Simulation summary

| Compound | Case | Functional | Remark | Result |
|---|---|---|---|---|
| amorphous In-Ga-Zn oxide (In:Ga:Zn = 3:2:1) | O atom (bonded to 2 In, 1 Ga and 1 Zn; 3.56 Å from the defect) at interstitial H (charge -1; as a hydroxyl; nearest metals Ga at 2.3 Å, Zn at 2.5 Å, Ga at 2.6 Å, In at 2.8 Å and In at 2.8 Å) | LAK on r2SCAN geometries | such values missed their lab check; a learned potential made the glass; metals trap two of the electrons, and in HSE06 such forms are almost never as stable as charge +1; includes a lasting rearrangement of the glass | C_Q (e²qQ/h) of ¹⁷O -1.58 MHz |
| gas-phase ion-pair formation e⁻ + AsH2(OMe) → AsH2⁻ + OCH3⁺ (rearranged) + e⁻ | - | PBE0-D3(BJ)//ωB97X-D3(BJ) | not checked against measurements | thermodynamic energy threshold E_thr at 0 K 8.85 eV |